| Formula | Space group | System | Theory | Result |
|---|---|---|---|---|
| PdRu | P-3m1 | (2,2) superlattice | LAK | DOS near EF (about ±0.4 eV) 1.083 states/eV per atom |
| AlGaN2 | R3m | (1,1) superlattice | DFT-LDA | Debye temperature from elastic wave velocities 741.1 K |
| VWB2 | Imm2 | - | r²SCAN-L | DOS near EF (about ±0.4 eV) 0.492 states/eV per atom |
| TiWRu6Al4 | Pmma | (2,2) superlattice | DFT (PBEsol) | atomic volume 13.7 Å3/atom |